Formula	Symmetry	Case	Method	Remark	Result
α-quartz SiO2	P3221	Ga migration by the interstitial mechanism, path: the lowest for long-range travel along one line, charge +1	HSE06	not checked against measurements	lowest principal value of the saddle's elastic dipole less the ground state's orientation average (positive if it expands the crystal) -3.2 eV; middle principal value of the saddle's elastic dipole less the ground state's orientation average (positive if it expands the crystal) 0.4 eV; highest principal value of the saddle's elastic dipole less the ground state's orientation average (positive if it expands the crystal) 2.8 eV
a stack of monoclinic HfO2(001) between TaN(001) electrodes	-	interface 1	r²SCAN	one small model of the interface	areal density of N-Hf bonds from electrode to oxide 3.0 per nm²; mean length of N-Hf bonds from electrode to oxide 2.35 Å; areal density of Ta-Hf bonds from electrode to oxide 0.8 per nm²; mean length of Ta-Hf bonds from electrode to oxide 3.30 Å; areal density of Ta-O bonds from electrode to oxide 9.1 per nm²; mean length of Ta-O bonds from electrode to oxide 2.14 Å
the reaction cyclo[C(CC)CCC(CH2)CHCH]* → cyclo[C(CC)CCC(CH)CHCH]* + H* on Ru(10-15)	-	-	optB88-vdW//rev-vdW-DF2	the same calculation in rev-vdW-DF2 missed its lab check	activation barrier from the adsorbed reactant 0.94 eV
gallium nitride GaN	-	germanium-vacancy pair (Ge_Ga–V_Ga), charge 0, spin 1, about C1 symmetry, nucleus: Ga with 4 N at 1.93 to 1.96 Å, 3.33 Å from the atom with the most spin	HSE06	the isotropic part lacks core polarization	principal ⁶⁹Ga hyperfine value (smallest in size) -48.2 MHz; principal ⁶⁹Ga hyperfine value (middle in size) -49.6 MHz; principal ⁶⁹Ga hyperfine value (largest in size) -50.3 MHz
Ti grown pseudomorphically on Au(100)	-	-	rev-vdW-DF2	the same calculation in r2SCAN+rVV10 missed its lab check on wetting	energy per atom to add monolayer 1 from the unstrained bulk metal (negative if it wets) 0.23 eV; energy per atom to add monolayer 2 from the unstrained bulk metal -0.56 eV; energy per atom to add monolayer 3 from the unstrained bulk metal 0.11 eV; change in surface energy from the first monolayer, against the bulk metal 0.43 J/m²; binding energy per atom of the first monolayer against free atoms (positive if bound) 5.16 eV; energy per atom to bury the first monolayer under the substrate's top layer -1.35 eV
gas-phase reaction As(OEt)3 + H2O → As(OH)(OEt)2 + EtOH	-	-	ωB97M-V	-	magnitude of the transition state's imaginary frequency 148 cm-1; O-H distance in the transition state (breaking bond) 1.544 Å; As-O distance in the transition state (breaking bond) 2.072 Å; O-H distance in the transition state (forming bond) 1.017 Å; As-O distance in the transition state (forming bond) 2.123 Å
clean Mo(110)	-	reaction C5H14NSi* + H2O → SiMe3(NMe2) + OH* at a full inhibitor layer of (dimethylamino)trimethylsilane (bound by SiMe3(NMe2) → SiC5H14N* + ½ H2; 2.0 per nm²), 1.54 nm² cell	r2SCAN+rVV10	-	H-C distance at the transition state (a bond that the reaction forms) 1.45 Å; O-H distance at the transition state (a bond that the reaction breaks) 1.18 Å; C-Mo distance at the transition state (a bond that the reaction breaks, shorter of two) 2.44 Å; C-Mo distance at the transition state (a bond that the reaction breaks, longer of two) 3.78 Å; N-Mo distance at the transition state (a bond that the reaction breaks) 2.46 Å; lower bound on the transition state's imaginary frequency 1109 cm-1
In_Sn in free-standing puckered monolayer SnSe	-	-	HSE06	such sites, shapes and spins missed their lab check	net spin moment (charge -1) 0.0 μB; distance from the In atom to its nearest neighbour, Se (charge -1) 2.98 Å; Bader charge of the In atom (charge -1) 0.59 e
dissociation of adsorbed HCOO into adsorbed CO2 and H on Rh(111)	-	-	harmonic transition-state theory on rev-vdW-DF2	this method missed its lab check on barriers	log10 of the forward rate constant in s⁻¹ (200 °C) 5.1; log10 of the forward rate constant in s⁻¹ (300 °C) 6.5; log10 of the forward rate constant in s⁻¹ (400 °C) 7.5; log10 of the backward rate constant in s⁻¹ (300 °C, per site at unit coverages) 4.5
gas-phase dissociative electron attachment e⁻ + ZnMe(OSiMe3) → ZnMe + OSiMe3⁻	-	-	ωB97M-V//ωB97X-D3(BJ)	not checked against measurements	thermochemical threshold energy at 0 K 1.70 eV
gas-phase dissociative electron attachment e⁻ + SiMe2(CF3) → SiMe2 + CF3⁻	-	-	r2SCAN-D4//ωB97X-D3(BJ)	not checked against measurements	thermochemical threshold energy at 0 K 1.31 eV
gas-phase ion-pair formation e⁻ + SiMe2(iBu) → SiMe(iBu)⁺ + CH3⁻ + e⁻	-	-	r2SCAN-D4//ωB97X-D3(BJ)	not checked against measurements	thermochemical threshold energy at 0 K 10.00 eV
near-interface N dangling bond back-bonded to two Si for Si3N4 on polar Al0.25Ga0.75N faces	-	3.3 Å into the amorphous Si3N4 from interface 2, the N face, (000-1), of Al0.25Ga0.75N against Si3N4, total charge +1, reaction: N-H + H on an anion → bare N + H2	r2SCAN + harmonic transition-state theory	one path at one site in one model; a lower spin state wasn't relaxed; only H's modes are counted; no tunnelling; not checked against measurements	kinetic isotope effect on the forward rate, hydrogen over deuterium (at 125 °C) 15.9; kinetic isotope effect on the forward rate, hydrogen over deuterium (at 400 °C) 4.7
intermetallic NaAuSn	Pnma	r2SCAN structure, axes b < a < c	PBEsol + Boltzmann transport with a constant mean free path	not checked against measurements	transverse orbital magnetoresistance Δρ/ρ (averaged over three axes, with field times mean free path at 100 T nm) 1.5 %; transverse orbital magnetoresistance Δρ/ρ (averaged over three axes, with field times mean free path at 1000 T nm) 40 %; longitudinal orbital magnetoresistance Δρ/ρ (averaged over three axes, with field times mean free path at 100 T nm) 0.70 %; longitudinal orbital magnetoresistance Δρ/ρ (averaged over three axes, with field times mean free path at 1000 T nm) 12 %
CuAu-I ordered InGaAs2	P-4m2	interstitial Ge, an ordered alloy, in the lowest form on its migration path	HSE06	a rival form or path lies close; not checked against measurements	relaxation volume (charge +2, Fermi level at the valence band top) 29.9 Å³; relaxation volume (charge +2, Fermi level at the conduction band bottom) 63.1 Å³
Cu	Fm-3m	cleavage fracture on a (111) plane decorated with La_Cu substitutional defects, 4.52 La per nm² or 1 per 4 primitive cells of the plane, neutral cell, cut between atomic planes 2.06 Å apart, with La on the relaxed surface after cleaving	r²SCAN	-	work function (of the face with La) 1.95 eV
o-HfO2 (Pca21) with 6.25 cation % Sr filled layer by layer into adjacent cation planes stacked along [001] and compensating vacancies at 3.12% of the O positions	-	stress-free, Hf30Sr2O62 cell	r²SCAN	not checked against measurements	Hill bulk modulus 202 GPa; Hill shear modulus 99 GPa
Gd-doped rocksalt GaN with 4.17% of the cation sites substituted	-	stress-free, one quasi-random Ga46Gd2N48 cell	PBEsol	the same calculation in r2SCAN+rVV10 missed its lab check	energy relative to the wurtzite phase 793.0 meV per formula unit
isolated neutral Tc–Lu atom pair	-	lowest electronic state found, positive if the Lu end is positive	scalar-relativistic r2SCAN	-	dipole moment (0.35 Å apart) -0.96 D; dipole moment (0.4 Å apart) -0.26 D; dipole moment (0.45 Å apart) -5.67 D; dipole moment (0.5 Å apart) -2.45 D; dipole moment (0.6 Å apart) -0.22 D; dipole moment (0.7 Å apart) 0.21 D
Si–N bond cleavage by aqueous NH2O⁻ in the silicon nitride cluster model Si(NH2)2(OH)-NHSiH3	-	3 further explicit waters, etchant at 1 mol/L, associative path	ωB97M-V/SMD//B3LYP-D4	this method missed its lab check; in ωB97M-V/SMD it lies below a neighboring minimum, so is no barrier from that side	Gibbs energy of the third transition state relative to the separated reactants (Si-N breaks, 25 °C) 45.0 kJ/mol
the gas-phase reaction Rh(thd)(cod) → Rh(thd) + cod	-	cod: 1,5-cyclooctadiene, thd: 2,2,6,6-tetramethyl-3,5-heptanedionato	PBE0-D3(BJ)	not checked against measurements; the functionals disagree widely; a ground state's spin is unsure	bond dissociation enthalpy at 298 K 373.2 kJ/mol; reaction entropy at 298 K and 1 bar 216 J/(mol K)
vacant O site near the boundary between non-crystalline HfO2 and non-crystalline InGaZn4O7	-	2.9 Å into the amorphous InGaZn4O7 from interface 2, total charge +1, reaction: H in the O vacancy → the vacancy + H on a nearby anion	r²SCAN	one path at one site in one model; an end point may not be fully relaxed; may include a change elsewhere in the stack; more than one step, with one saddle converged; only H's modes are counted; not checked against measurements	zero-point correction to the forward barrier (with hydrogen) -0.069 eV; zero-point correction to the forward barrier (with deuterium) -0.049 eV; zero-point correction to the reverse barrier (with hydrogen) -0.162 eV; zero-point correction to the reverse barrier (with deuterium) -0.114 eV; zero-point correction to the reaction energy (with hydrogen) 0.093 eV; zero-point correction to the reaction energy (with deuterium) 0.066 eV
wurtzite GaN with Ca on 4.17% of the cation sites and Ti on 4.17% of the cation sites	-	stress-free, one quasi-random Ga44Ca2Ti2N48 cell, single domain	r2SCAN+rVV10	-	clamped-ion piezoelectric constant e33 -0.89 C/m²; internal-strain part of the piezoelectric constant e33 1.77 C/m²; clamped-ion elastic constant C33 435 GPa
[Ru(NH3)3(OH)(H2O)2]⁺(aq)	-	octahedral, singlet	B3LYP-D4/C-PCM with 12 explicit outer waters	-	mean bond length from Ru to ammonia 2.137 Å; mean bond length from Ru to hydroxide 2.131 Å; mean bond length from Ru to water 2.206 Å; number of hydrogen bonds donated to the outer waters 8; number of hydrogen bonds accepted from the outer waters 4
uncoated TiN(100) substrate	-	ordered monolayer of the thiol C4H10S (R-SH → RS* + ½ H2, R = butyl)	optB88-vdW on rev-vdW-DF2 geometries	this kind of calculation missed its lab check	packing density with the lowest energy per molecule (out of 3.2, 3.74 and 4.48) 3.20 molecules/nm²
V_O near the interfaces of SiO2 on the two polar faces of 4H-SiC	-	5.2 Å into the amorphous SiO2 from interface 1, the Si face, (0001), of 4H-SiC against SiO2, total charge 0, reaction: Si-Si + HF → Si-F + H-Si	r2SCAN+rVV10	one path at one site in one model; not checked against measurements	energy of the initial state relative to the neutral site alone and HF in the gas -0.42 eV; energy of the transition state relative to the neutral site alone and HF in the gas 1.03 eV; energy of the final state relative to the neutral site alone and HF in the gas -2.71 eV
SiIN(CH3)2* on Si-terminated TiSi2(021) (C49 phase, cell with a < c < b)	-	-	rev-vdW-DF2	-	shortest bond from adsorbate N to surface Si 2.00 Å; shortest bond from adsorbate Si to surface Si 2.37 Å; shortest bond from adsorbate Si to surface Ti 2.52 Å; longest C-N bond length within the adsorbate 1.49 Å; N-Si bond length within the adsorbate 1.89 Å; Si-I bond length within the adsorbate 2.51 Å
dissociative attachment process e + IrF6 → F + IrF5⁻ in the gas phase	-	-	PBE0-D3(BJ)//ωB97X-D3(BJ)	not checked against measurements; includes a large, rough spin-orbit shift	thermochemical threshold energy at 0 K -1.66 eV
aqueous oxidation of the Ge-Ge bond of GeH3-GeH3 (a cluster model of germanium) by peracetic acid	-	3 further explicit waters, etchant at 1 mol/L, one-step oxidation	LC-ωPBE-D3(BJ)/SMD//B3LYP-D4	this method missed its lab check	Gibbs energy of the reactant complex relative to the separated reactants (25 °C) 21.3 kJ/mol; Gibbs energy of the transition state relative to the separated reactants (2 Ge-O bonds form, Ge-Ge breaks and O-O breaks, 25 °C) 183.8 kJ/mol; Gibbs energy of the product complex relative to the separated reactants (25 °C) -334.3 kJ/mol
dissociative attachment process e + NbFCl → F + NbCl⁻ in the gas phase	-	-	B2GP-PLYP-D3(BJ)//ωB97X-D3(BJ)	not checked against measurements; a ground state's spin is unsure	thermochemical threshold energy at 0 K 5.56 eV
amorphous HfO2 surface bearing 6.7 OH groups per nm²	-	reaction [I]* + HfCp(NMe2)3 → NMe2* + [I]Hf(C5H5)(NMe2)2 (HfCp(NMe2)3 = (cyclopentadienyl)tris(dimethylamido)hafnium) at a full inhibitor layer of iodoethane (bound by EtI → C2H5* + I*; 1.7 per nm²), less one molecule per cell,, 1.19 nm² cell, gas at 10 Pa	transition-state theory on HSE06-D3(BJ)//r2SCAN+rVV10	not checked against measurements; one patch of a glass that a learned potential made; with estimated vibrations	log10 of the rate constant of the reaction from the adsorbed state in s⁻¹ (250 °C) -5.9
wurtzite AlN with 6.25% Zn on the cation sublattice compensated by V_N on 2.08% of N sites	-	stress-free, one quasi-random Al45Zn3N47 cell, lowest unconstrained path found for polarization reversal in 48 formula units	r2SCAN+rVV10	not checked against measurements	switching barrier 83.4 meV per formula unit